First-principles data

[optPBE-vdW] Cu2SiTe3 [Cm, no. 8]: density of states within about 0.4 eV of the Fermi level = 0.219 states/eV per atom
[vdW-DF] Zr3TiN2 [Amm2]: density of states within about 0.4 eV of the Fermi level = 0.577 states/eV per atom, energy of mixing from Zr2N and Ti2N in the Pnnm structure = 29.04 meV/atom
[WC] Be [P63/mmc, no. 194]: density of states within about 0.4 eV of the Fermi level = 0.054 states/eV per atom
[r²SCAN+rVV10] ZrCo2Al [I4/mmm]: density of states within about 0.4 eV of the Fermi level = 0.414 states/eV per atom, spin polarisation near the Fermi level = 63.34 %, largest spin moment on one atom = 0.789 μB